DFT results

monoclinic Ga2O3, S on the O site, at the O site with 3 Ga neighbors (average distance 1.91 Å), spin moment 0 μB in the +4 charge state and 1 μB in the +3 charge state, with the +4 charge state in a metastable structure
functional: r2SCAN
remark: it has rearranged away from the named sites; the same atoms are lower as another defect; one charge is never the lowest (negative U); the carrier changes its orbital on the way; the host also self-traps holes; from an extrapolated curve; such barriers missed their lab check, and real ones can be far lower
classical capture barrier from the configuration-coordinate curves (hole capture at charge +3): 0.66 eV
Marcus capture barrier (hole capture at charge +3): 0.51 eV

AlN(10-10) passivated with one OH group on every outermost Al and one H atom on every outermost N, band of the bend of NH bonded to three Al (the higher in wavenumber of 2 such; one mode per cell) at the reacting site before the step O-H* + MoO2Cl2 → O-MoO2Cl* + HCl, in-plane cell area of 0.9 nm²
functional: PBEsol
harmonic wavenumber: 999 cm-1